Computed values

Task: estimate the transition-state theory on optB88-vdW//r²SCAN+rVV10 result for the reaction OH* + MeSO3H → O3SMe* + H2O (MeSO3H = methanesulfonic acid) on methylated amorphous SiO2 as a model for SiOCH, with 2.8 Si–CH3 nm⁻² and 1.4 OH nm⁻² (1.45 nm² supercell, gas pressure 10 Pa) (remark: r2SCAN+rVV10 missed its lab check on sticking probabilities; a higher saddle may lie on the way; a lower path may exist; one patch of a glass that a learned potential made; the saddle covers only part of the step; the slab may have a lower form).
Answer: log10(r_net / s⁻¹) per site at 150 °C, competing reactions neglected -1.1, log10(r_net / s⁻¹) per site at 250 °C, competing reactions neglected -1.1, log10(r_net / s⁻¹) per site at 350 °C, competing reactions neglected -1.1 and log10(r_net / s⁻¹) per site at 450 °C, competing reactions neglected -1.1